DFT results

compound; space group; case; theory; result
Sn₂CuAu; Pnnm; under biaxial strain of -1.5% in the (100) plane; GGA-PBE; "largest Au–ligand distance in the first coordination shell 2.844 Å; strain perpendicular to the (100) plane 1.174 %"
Co2P; Fm-3m; -; GGA-PBEsol; "second-order elastic constant C44 100.0 GPa; Poisson's ratio νH in the Hill approximation 0.291; aggregate compressional wave velocity VP 7.453 km/s; transverse elastic wave velocity in the polycrystal 4.044 km/s; θD from the mean sound velocity 602.7 K"